Computed values

| Crystal | Space group | System | Theory | Result |
|---|---|---|---|---|
| P2-NaCoO2 | P63/mmc | - | AM05 | elastic constant C33 251.5 GPa; elastic constant C44 67.06 GPa; Poisson's ratio (Hill average) 0.257; longitudinal speed of sound in a polycrystal 7.288 km/s; transverse speed of sound in a polycrystal 4.169 km/s; elastic Debye temperature 654.1 K |
| ZrPd | P4/nmm | on the lattice of NbPd | r2SCAN | elastic constant C33 311.1 GPa; elastic constant C44 91.65 GPa; Poisson's ratio (Hill average) 0.365 |
| BiY4S3 | I4/mmm | - | HSE06 | elastic constant C33 217.1 GPa; elastic constant C44 26.20 GPa; Poisson's ratio (Hill average) 0.281; longitudinal speed of sound in a polycrystal 4.925 km/s; transverse speed of sound in a polycrystal 2.718 km/s; elastic Debye temperature 313.9 K |
| LaAsO3 | R3m | - | PBEsol0+SOC | elastic constant C33 35.03 GPa; elastic constant C44 13.91 GPa; Poisson's ratio (Hill average) 0.388; longitudinal speed of sound in a polycrystal 4.055 km/s; transverse speed of sound in a polycrystal 1.737 km/s; elastic Debye temperature 216.3 K |
| Ti2AlO | P63/mmc | - | r2SCAN | elastic constant C33 298.6 GPa; elastic constant C44 116.3 GPa; Poisson's ratio (Hill average) 0.238; longitudinal speed of sound in a polycrystal 8.291 km/s; transverse speed of sound in a polycrystal 4.862 km/s; elastic Debye temperature 686.0 K |
| HgRuBa2N | P4/mmm | - | HSE06 | elastic constant C33 275.5 GPa; elastic constant C44 21.43 GPa; Poisson's ratio (Hill average) 0.285; longitudinal speed of sound in a polycrystal 3.627 km/s; transverse speed of sound in a polycrystal 1.989 km/s; elastic Debye temperature 223.5 K |
| TiMo5Al2 | P-4m2 | - | PBEsol | elastic constant C33 398.6 GPa; elastic constant C44 97.66 GPa; Poisson's ratio (Hill average) 0.276; longitudinal speed of sound in a polycrystal 6.798 km/s; transverse speed of sound in a polycrystal 3.783 km/s; elastic Debye temperature 508.8 K |
| ordered Mg0.4Cd0.6S0.8Se0.2 | I-4m2 | - | r2SCAN | elastic constant C33 70.62 GPa; elastic constant C44 26.85 GPa; Poisson's ratio (Hill average) 0.361; longitudinal speed of sound in a polycrystal 4.578 km/s; transverse speed of sound in a polycrystal 2.136 km/s; elastic Debye temperature 244.9 K |
| GaRuV | P63/mmc | in the unit cell of VNiGa | r2SCAN | elastic constant C33 479.7 GPa; elastic constant C44 29.92 GPa; Poisson's ratio (Hill average) 0.389; longitudinal speed of sound in a polycrystal 6.435 km/s; transverse speed of sound in a polycrystal 2.743 km/s; elastic Debye temperature 397.8 K |
| AlCs2F6 | P-3m1 | P = 15 GPa | r2SCAN | elastic constant C33 122.9 GPa; elastic constant C44 36.90 GPa; Poisson's ratio (Hill average) 0.386; longitudinal speed of sound in a polycrystal 4.890 km/s; transverse speed of sound in a polycrystal 2.105 km/s; elastic Debye temperature 298.6 K |
| In2S2Se | R-3m | - | LDA | elastic constant C33 49.21 GPa; elastic constant C44 21.89 GPa; Poisson's ratio (Hill average) 0.266 |
| ZrHf5O3 | R3 | - | r2SCAN | elastic constant C33 313.1 GPa; elastic constant C44 118.0 GPa; Poisson's ratio (Hill average) 0.253; longitudinal speed of sound in a polycrystal 5.179 km/s; transverse speed of sound in a polycrystal 2.978 km/s; elastic Debye temperature 395.5 K |
| Ta2SiSeTe | P3m1 | - | r2SCAN+D3(BJ) | elastic constant C33 69.87 GPa; elastic constant C44 18.95 GPa; Poisson's ratio (Hill average) 0.246 |
| YTiMoIr2 | I-4m2 | - | PBEsol | elastic constant C33 262.1 GPa; elastic constant C44 54.09 GPa; Poisson's ratio (Hill average) 0.360; longitudinal speed of sound in a polycrystal 4.850 km/s; transverse speed of sound in a polycrystal 2.271 km/s; elastic Debye temperature 286.1 K |
| Rb5AgO2Te | P4/mmm | on the lattice of Cs5AgO2Te | PBEsol | elastic constant C33 26.90 GPa; elastic constant C44 5.92 GPa; Poisson's ratio (Hill average) 0.236; longitudinal speed of sound in a polycrystal 2.466 km/s; transverse speed of sound in a polycrystal 1.450 km/s; elastic Debye temperature 142.6 K |
| SiP2O7 | P63/m | - | PBEsol | elastic constant C33 342.1 GPa; elastic constant C44 45.03 GPa; Poisson's ratio (Hill average) 0.182; longitudinal speed of sound in a polycrystal 7.862 km/s; transverse speed of sound in a polycrystal 4.902 km/s; elastic Debye temperature 708.0 K |